{"formula": "ferroelectric Pca2_1 ZrO2(001) film sandwiched between Mo(110) electrodes under short-circuit conditions", "case": "8 cation planes thick, bcc Mo strained to fit the film, abrupt single-domain model, polarization counted from cubic fluorite, with 1/2 O removed for each outermost cation at its top interface, polarized away from the top interface", "xc": "RPBE on r²SCAN+rVV10 geometries", "remark": "not checked against measurements; includes any change in the interface's reconstruction", "uncorrected energy cost of removing oxygen from the stoichiometric interface, with O2 at 0 K as reference [eV per O removed]": 3.65}
{"formula": "short-circuited Rh(111)/Hf0.5Zr0.5O2(111)/Rh(111) capacitor with the film in the ferroelectric Pca2_1 phase", "case": "6 cation planes thick, ordered alloy, fcc Rh strained to fit the film, abrupt single-domain model, polarization counted from cubic fluorite, with 1 O removed for each outermost cation at its top interface, polarized toward the top interface", "xc": "LDA on r²SCAN+rVV10 geometries", "remark": "not checked against measurements; includes any change in the interface's reconstruction", "uncorrected energy cost of removing oxygen from the stoichiometric interface, with O2 at 0 K as reference [eV per O removed]": 4.08}